Within OFR2, Ca<sub>2</sub>PdCuP<sub>2</sub> [P-6m2] (remark: doubtful) is found to have a DOS within ~0.4 eV of E<sub>F</sub> of 0.264 states/eV per atom.

Within BEEF-vdW, neutral oxygen in an interstitial position (O<sub>i</sub>) in Sc<sub>6</sub>AsP<sub>2</sub>Sb<sub>3</sub> [C2/m] (36-atom cell) is found to have a DOS within ~0.4 eV of E<sub>F</sub> of 0.277 states/eV per atom.

Hf substituting for Zr in ZrMnP [Pnma] (25% Hf) was studied in optB86b-vdW, where its DOS within ~0.4 eV of E<sub>F</sub> equals 0.559 states/eV per atom, its DOS spin polarization near E<sub>F</sub> equals -22.08 %, its net spin magnetic moment per cell equals 7.374 μ_B and its largest single-site spin moment (m<sub>max</sub>) equals 1.886 μ_B.

A neutral Si vacancy (next to 8 Mo and 2 Si) in TaVMo8Si6 [C2] (32-atom cell) was studied in HSE06, where its DOS within ~0.4 eV of E<sub>F</sub> equals 0.501 states/eV per atom.

Neutral antisite manganese on the indium sublattice (Mn<sub>In</sub>) in Zr<sub>6</sub>MnIn<sub>2</sub> [P-62m] (27-atom cell) was studied in GGA-PBEsol, where its DOS within ~0.4 eV of E<sub>F</sub> equals 1.168 states/eV per atom.

ZnAl<sub>3</sub> [C2/m] was studied in r2SCAN+D3(BJ), where its DOS within ~0.4 eV of E<sub>F</sub> equals 0.345 states/eV per atom.

Within r2SCAN+rVV10, a neutral molybdenum monovacancy (v<sub>Mo</sub>) in VMoMn<sub>4</sub> [F-43m] (24-atom cell) is found to have a DOS within ~0.4 eV of E<sub>F</sub> of 1.268 states/eV per atom.

Within v2-sregTM, a neutral Ag vacancy (4-fold site) in CsAgCl3 [I4/mmm] (40-atom cell) is found to have a DOS within ~0.4 eV of E<sub>F</sub> of 0.277 states/eV per atom.

Ga [Cmcm] was studied in LDA, where its DOS within ~0.4 eV of E<sub>F</sub> equals 0.361 states/eV per atom.

CaPd<sub>2</sub>GaGe [P4/nmm] was studied in r2SCAN+SOC, where its DOS within ~0.4 eV of E<sub>F</sub> equals 0.502 states/eV per atom.

Within r2SCAN+D3(BJ), P substituting for Te (site 1 of 2) in Hf5S2Se6Te2 [P3m1] (1 in 6) is found to have a DOS within ~0.4 eV of E<sub>F</sub> of 0.122 states/eV per atom.

NbPtSi [Pnma] was studied in HSE06, where its DOS within ~0.4 eV of E<sub>F</sub> equals 0.411 states/eV per atom.

Within HSE06, molybdenum on the tantalum site (Mo<sub>Ta</sub>) in a sheet of PtTa<sub>2</sub>Se<sub>6</sub> (1 in 6) is found to have a DOS within ~0.4 eV of E<sub>F</sub> of 0.145 states/eV per atom.

Within r²SCAN, MoCr2 [P63/mmc] is found to have a DOS within ~0.4 eV of E<sub>F</sub> of 1.235 states/eV per atom.

Within GGA-PBEsol, a neutral palladium monovacancy (V<sub>Pd</sub>) (site 1 of 3) in Fe<sub>3</sub>Pd<sub>5</sub> [Cmmm] (32-atom cell) is found to have a DOS within ~0.4 eV of E<sub>F</sub> of 0.870 states/eV per atom, a DOS spin polarization near E<sub>F</sub> of -57.30 %, a net spin magnetic moment per cell of 42.9 μ_B and a largest single-site spin moment (m<sub>max</sub>) of 3.162 μ_B.

Neutral nitrogen in an interstitial position (N<sub>i</sub>) in TaNb<sub>6</sub>MoC<sub>4</sub> [P3m1] (48-atom cell) was studied in GGA-PBEsol, where its DOS within ~0.4 eV of E<sub>F</sub> equals 0.405 states/eV per atom.

Neutral carbon in an interstitial position (C<sub>i</sub>) in Hf<sub>2</sub>Zr<sub>2</sub>Al<sub>3</sub> [Cmmm] (28-atom cell) was studied in vdW-DF3-opt1, where its DOS within ~0.4 eV of E<sub>F</sub> equals 0.617 states/eV per atom.

Scandium on the rhodium site (Sc<sub>Rh</sub>) in PdRhSe<sub>3</sub> [R-3] (1 in 6) was studied in r²SCAN, where its DOS within ~0.4 eV of E<sub>F</sub> equals 0.527 states/eV per atom.

Within GGA-PBEsol, niobium on the tantalum site (Nb<sub>Ta</sub>) (site 2 of 2) in TaIr [Pmma] (8.33% Nb) is found to have a DOS within ~0.4 eV of E<sub>F</sub> of 0.766 states/eV per atom.

Within GGA-PBEsol, Sc<sub>2</sub>Mn<sub>3</sub>Ge [P6<sub>3</sub>/mmc] is found to have a DOS within ~0.4 eV of E<sub>F</sub> of 0.969 states/eV per atom, a G<sub>H</sub> of 74.75 GPa, an E<sub>VRH</sub> of 194.8 GPa, an elastic constant C<sub>11</sub> of 254.8 GPa, an elastic constant C<sub>12</sub> of 129.5 GPa and an elastic constant C<sub>13</sub> of 102.3 GPa.

Within optB88-vdW, chlorine on the selenium site (Cl<sub>Se</sub>) (site 2 of 4) in TaPt<sub>3</sub>Se<sub>8</sub> [P-3m1] (1 in 24) is found to have a DOS within ~0.4 eV of E<sub>F</sub> of 0.358 states/eV per atom.

Within r2SCAN+SOC, AuAg2Sn [I-4m2] is found to have a DOS within ~0.4 eV of E<sub>F</sub> of 0.240 states/eV per atom.

Within r²SCAN, germanium on the aluminum site (Ge<sub>Al</sub>) (5-fold site) in Ca<sub>2</sub>MgZn<sub>4</sub>Al<sub>3</sub> [C222] (1 in 9) is found to have a DOS within ~0.4 eV of E<sub>F</sub> of 0.380 states/eV per atom.

Iron on the manganese site (Fe<sub>Mn</sub>) in Mn<sub>2</sub>Ni<sub>5</sub>Si [Pbam] (1 in 8) was studied in GGA-PBEsol, where its DOS within ~0.4 eV of E<sub>F</sub> equals 0.699 states/eV per atom, its DOS spin polarization near E<sub>F</sub> equals -26.17 %, its net spin magnetic moment per cell equals 36.8 μ_B and its largest single-site spin moment (m<sub>max</sub>) equals 3.272 μ_B.